HSE06 predicts that tetragonal LaAuO (P4/nmm) has a calculated lowest direct bandgap of 0.89 eV.

HSE06 predicts that trigonal lithium perrhenate (P3121) has a calculated lowest direct bandgap of 6.00 eV.

r²SCAN+rVV10 predicts that monoclinic Sc3SbSe6 (C2/m) has a calculated lowest direct bandgap of 1.95 eV.

HSE06 gives monoclinic HZO (P21) a calculated lowest direct bandgap of 5.41 eV.

PBEsol predicts that orthorhombic magnesium tellurite (Pnma) has a calculated lowest direct bandgap of 3.34 eV.

r²SCAN+U predicts that CaMn2O4 (Fdd2) has a calculated lowest direct bandgap of 2.29 eV.

HSE06 predicts that grossite calcium dialuminate has a calculated lowest direct bandgap of 5.87 eV.

HSE06 predicts that hexagonal SrNbON (P63mc) has a calculated lowest direct bandgap of 1.66 eV and a calculated E_g (with SOC) of 0.65 eV.

HSE06 gives orthorhombic Sc2SeS2 (Immm) a calculated lowest direct bandgap of 2.59 eV, a mass per unit volume of 3.39 g/cm³ and an energy relative to competing phases of 17 meV atom⁻¹.

HSE06 gives rhombohedral Sr3Sn2Se2S3 (R-3m) a calculated lowest direct bandgap of 1.26 eV and a calculated E_g (with SOC) of 1.22 eV.

HSE06 gives SnO (Cmcm) a calculated lowest direct bandgap of 2.14 eV and a calculated E_g (with SOC) of 1.82 eV. In experiments on SnO (P4/nmm), the smallest direct gap is 2.27 eV and the band gap is 0.7 eV (indirect, approximate).

r2SCAN gives triclinic Ba2(SO4)2·H2O (P1) a calculated lowest direct bandgap of 6.10 eV.